Calculated properties

When Zr3TiC2 [R3m] is calculated with r²SCAN, the magnetization M is 0.00 μB per atom. When Zr3N [Cmcm] is calculated with r²SCAN, the magnetization M is 0.00 μB per atom. We ran r²SCAN on ordered Ga₀.₂₅Al₀.₇₅N [Pm] and found that its magnetization M is 0.00 μB per atom. When Nd₅ErS₈ [I4̄] is calculated with r2SCAN+rVV10 (remark: 4f moments left out), the magnetization M is 0.00 μB per atom.